DFT results

compound	space group	method	remark	γ_surf [J m-2]
LiK₂CsGe₃Si (011) surface	Pnma	r²SCAN	perhaps lowered by a distortion	0.3